Calculated properties

Crystal & Symmetry & System & Method & Remark & Formation enthalpy [eV per atom] \\
\hline
Sc8AsP3S4 & No. 166 & - & PET-OMAD-S (machine-learned potential) & - & -1.83 \\
YLuSb & P4/nmm & - & r2SCAN & - & -0.95 \\
PdNi & Cmcm & spins ferromagnetic & RPA@PBEsol & doubtful: it includes the strain energy of another functional's geometry & 0.00 \\
OsSbP & No. 31 & - & rSCAN & - & -0.28 \\
Ir5Ni2Si2Ge2 & P3m1 & - & MACE-MPA-0 (machine-learned potential) & - & -0.26 \\
β-CuAlO2 & - & - & vdW-DF-C09 & doubtful: it includes the strain energy of another functional's geometry & -1.98 \\
CuAsSe4 & No. 12 & - & r2SCAN+D3(BJ) & - & 0.02 \\
BaInCuS3 & No. 63 & - & r2SCAN & - & -1.21 \\
Rb2CdSnTe4 & No. 121 & - & PET-OMAD-S (machine-learned potential) & - & -0.62 \\
InAlTe2 & No. 160 & - & TPSS & - & -0.31 \\
BaBiAsO6 & No. 149 & - & PBEsol+D3(BJ) & - & -1.58 \\
BeCd3S4 & No. 215 & - & r2SCAN & - & -0.85 \\
MnCo7 & No. 187 & - & BLYP & doubtful: it includes the strain energy of another functional's geometry & 0.10 \\
Au2Bi2O2SSe & No. 99 & - & SevenNet-l3i5+D3(BJ) (machine-learned potential) & - & -0.54 \\
Tl2NbBr6 & No. 12 & - & MACE-MPA-0 (machine-learned potential) & - & -1.07 \\
Ga4Al3SbAs6 & R3m & - & r2SCAN & - & -0.46 \\
Pb2MgZnS4 & No. 6 & - & HSE06 & - & -0.83 \\
Ge4SSeTe2 & I-42m & - & vdW-DF-C09 & - & 0.10 \\
Nb5Cu2 & No. 139 & - & HSE06 & - & 0.05 \\
KBeP & No. 194 & - & LDA & - & -0.48 \\
MgHg2Se3 & No. 9 & - & revTPSS & doubtful: it includes the strain energy of another functional's geometry & -0.53 \\
Hg2SeTe & C2 & - & SCAN+rVV10 & doubtful: it includes the strain energy of another functional's geometry & -0.15 \\
Ni2GeSi & No. 4 & - & LDA & doubtful: it includes the strain energy of another functional's geometry & -0.34 \\
Cd4SeTe3 & No. 156 & - & TM & - & -0.37 \\
In2Sc3Ga2As7 & No. 107 & - & MACE-MPA-0 (machine-learned potential) & - & -0.54 \\
SnCl2O3S2 & No. 152 & - & LDA & doubtful: it relaxed to a cell whose proportions differ from the given one's by over 8% & -1.09 \\
FePt6Cu & No. 123 & - & r2SCAN & - & -0.23 \\
As9Se4S2 & No. 2 & - & r2SCAN+rVV10 & doubtful: it includes the strain energy of another functional's geometry & -0.04 \\
SbSeBr & No. 186 & - & RPA@r2SCAN & - & -0.46 \\
InBiSb2S3Te3 & No. 8 & Cm order with 67% unlike pairs & vdW-DF3-opt1 & doubtful: it includes the strain energy of another functional's geometry & -0.28 \\
RaCrF6 & R-3m & - & LAK & doubtful: it includes the strain energy of another functional's geometry & -3.41 \\
AgNa2AsS4 & Pmn21 & - & PBEsol & - & -0.51 \\